First-principles data

At the r2SCAN on HSE06 geometries level, a Sn-for-Hf substitution paired with a Sn-for-Hf substitution (Sn_{Hf}–Sn_{Hf}) in monoclinic hafnia [P2_1/c] (charge +1, spin 1/2, about C1 symmetry, nucleus: Hf with 7 O at 2.03 to 2.21 Å, 2.18 Å from the atom with the most spin) (remark: the isotropic part lacks core polarization) shows an isotropic hyperfine coupling constant of ¹⁷⁷Hf of -14.6 MHz and a dipolar ¹⁷⁷Hf hyperfine coupling constant T (A∥ = a_iso + 2T) of -0.53 MHz.
According to DD-PBE0 on HSE06 geometries, Ta on Hf's site next to Y on Zr's site in HfZrO4 [Pc] (polar orthorhombic phase, Hf and Zr in alternate (001) planes, charge +1, spin 1/2, about C1 symmetry, nucleus: Hf with 7 O at 2.09 to 2.26 Å, 2.11 Å from the atom with the most spin) (remark: a lower, rearranged state exists; the isotropic part lacks core polarization) has an isotropic hyperfine coupling constant of ¹⁷⁷Hf of -18.1 MHz and a dipolar ¹⁷⁷Hf hyperfine coupling constant T (A∥ = a_iso + 2T) of -0.58 MHz.
According to r2SCAN on HSE06 geometries, a Hf-for-Al substitution paired with a Mg-for-Al substitution (Hf_{Al}–Mg_{Al}) in θ-aluminum oxide (charge +1, spin 1/2, on the Al site with 6 O at a mean 1.93 Å and the Al site with 6 O at a mean 1.93 Å, about C1 symmetry, nucleus: Hf with 6 O at 1.96 to 2.16 Å, part of the defect, 4.69 Å from the atom with the most spin) (remark: HSE06, which gave the structure, may spread the hole too far; the isotropic part lacks core polarization) has an isotropic hyperfine coupling constant of ¹⁷⁷Hf of -0.39 MHz and a dipolar ¹⁷⁷Hf hyperfine coupling constant T (A∥ = a_iso + 2T) of 0.03 MHz.
According to PBEsol on HSE06 geometries, a B-for-Si substitution paired with a P-for-Si substitution (B_{Si}–P_{Si}) in zircon-type hafnium orthosilicate (charge +1, spin 1/2, about Cs symmetry, nucleus: Hf with 8 O at 2.06 to 2.32 Å, 2.32 Å from the atom with the most spin) (remark: the isotropic part lacks core polarization) has an isotropic hyperfine coupling constant of ¹⁷⁷Hf of -8.62 MHz and a dipolar ¹⁷⁷Hf hyperfine coupling constant T (A∥ = a_iso + 2T) of -0.46 MHz.